First-principles data

GeSbZr (space group P4/nmm) | r2SCAN meta-GGA | fraction of incident solar radiation absorbed by a flat surface 49 % | −ε′/ε″ (532 nm) 0.00 | spectral reflectance at 532 nm 50 % | visible light transmission (VLT) at 10 nm film thickness 20 % | polarised reflectance contrast ΔR at 532 nm 0 points
C4OsSc3 (space group Immm) | r2SCAN meta-GGA | smallest eigenvalue of the plasma frequency tensor 1.94 eV | fraction of incident solar radiation absorbed by a flat surface 54 % | −ε′/ε″ (633 nm) 0.00 | spectral reflectance at 633 nm 46 % | light transmittance τv for a 10-nm-thick layer 31 %